the insertion of CF(OCH3) into H3Si-AsH2 by r2SCAN (Psi4) -> binding energy of the complex 6.07 kJ/mol, insertion barrier 21.57 kJ/mol, reaction energy -130.70 kJ/mol
Σ3(112) GB of W with F_i at site 1 and P_W at the loose site (2× cell) by PET-MAD (a learned potential) -> segregation energy per defect -1.64 eV, excess volume 0.910 Å